Computed values

| crystal | space group | theory | vib. free energy (50 K) [meV atom⁻¹] | vib. free energy (100 K) [meV atom⁻¹] | vib. free energy (200 K) [meV atom⁻¹] | vib. free energy (298 K) [meV atom⁻¹] | vib. free energy (600 K) [meV atom⁻¹] | vib. free energy (1000 K) [meV atom⁻¹] |
|---|---|---|---|---|---|---|---|---|
| AgMg2AlS4 | I-42m | r²SCAN | 44 | 41 | 25 | 1 | -115 | -327 |
| tetragonal HfS | No. 109 | r²SCAN | 42 | 40 | 26 | 3 | -109 | -316 |
| monoclinic Cu2CdSnSe3S | No. 8 | r²SCAN | 26 | 20 | -4 | -39 | -189 | -449 |
| C11b Zr2Pd | - | r²SCAN | 24 | 19 | -5 | -40 | -192 | -453 |